Computed values

| Compound | Symmetry | Method | Remark | E − E(CsCl-type) [meV atom⁻¹] |
|---|---|---|---|---|
| TiPt | R-3m | WC | doubtful: it includes the strain energy of another functional's geometry | 207.8 |
| BiTl | R-3m | GGA-PBEsol | doubtful | -44.86 |